DFT results

Ba2MgTeO6 (space group Fm-3m), V substituting for Te, 1 in 4; PBEsol (remark: doubtful); net spin magnetic moment per cell: 0.302 μ_B; maximum spin magnetic moment on a single atom: 0.023 μ_B
beta-Cu₃V₂O₈, Se-for-O substitution (site 2 of 4), 1 in 16; r2SCAN (remark: not the ground state); net spin magnetic moment per cell: 5.999 μ_B; maximum spin magnetic moment on a single atom: 0.671 μ_B
SOD-ZnO, N-for-O substitution, 1 in 12; PBEsol; net spin magnetic moment per cell: 0.992 μ_B; maximum spin magnetic moment on a single atom: 0.280 μ_B
Sc₅AlN₆ (space group Cmmm), neutral Sc monovacancy (site 2 of 3), 24-atom cell; r²SCAN+rVV10 (remark: doubtful: the moment doesn't fit the electron count, so bands are partly filled on this k-mesh); net spin magnetic moment per cell: 1.656 μ_B; maximum spin magnetic moment on a single atom: 0.321 μ_B
Ca₂GeO₄ (space group Fddd), Al-for-Ge substitution, 1 in 6; TASK; net spin magnetic moment per cell: 1 μ_B; maximum spin magnetic moment on a single atom: 0.189 μ_B
LiNbFeSn (space group F4̄3m), neutral Sn-on-Nb antisite, 32-atom cell; mBEEF; net spin magnetic moment per cell: 1 μ_B; maximum spin magnetic moment on a single atom: 1.194 μ_B
RaSrBr₄ (space group R3̄m), neutral native Ra interstitial, 24-atom cell; r2SCAN; net spin magnetic moment per cell: 2 μ_B; maximum spin magnetic moment on a single atom: 0.291 μ_B
ZrNbO₄F (space group P222₁), Cl-for-O substitution (next to 1 Nb), 1 in 16; PBEsol (remark: doubtful); net spin magnetic moment per cell: 0.192 μ_B; maximum spin magnetic moment on a single atom: 0.040 μ_B
ZrNb2MoS8 (space group P3m1), Bi substituting for Nb (site 1 of 2), 1 in 6; HSE06 (remark: doubtful); net spin magnetic moment per cell: 3.929 μ_B
Cd₂Zn₂SeTe₃ (space group P3m1), Sb-for-Te substitution (site 2 of 3), 1 in 12; HSE06 (remark: doubtful); net spin magnetic moment per cell: 0.000 μ_B; maximum spin magnetic moment on a single atom: 0.000 μ_B
Cd8SSe2Te5 (space group Pmm2), neutral Cd vacancy (next to 2 Se and 2 Te), 32-atom cell; r2SCAN (remark: doubtful: the moment doesn't fit the electron count, so bands are partly filled on this k-mesh); net spin magnetic moment per cell: 1.556 μ_B; maximum spin magnetic moment on a single atom: 0.291 μ_B
InGa₃Al₄As₈ (space group Pm), neutral As monovacancy (site 7 of 8), 64-atom cell; LDA (remark: doubtful: the moment doesn't fit the electron count, so bands are partly filled on this k-mesh); net spin magnetic moment per cell: 0.750 μ_B; maximum spin magnetic moment on a single atom: 0.169 μ_B